Computed values

Q: What does r2SCAN meta-GGA give for sodium tetratellurite (Na2Te4O9) (P-1)?
A: The density is 4.96 g/cc, the energy relative to competing phases is -12 meV/atom and the cohesive energy (E_coh) is 3.76 eV per atom.

Q: What does r2SCAN+rVV10 give for mercury beryllium telluride (Hg3BeTe4) (P-43m)?
A: The density is 7.46 g/cc, the energy relative to competing phases is 28 meV/atom and the cohesive energy (E_coh) is 2.22 eV per atom.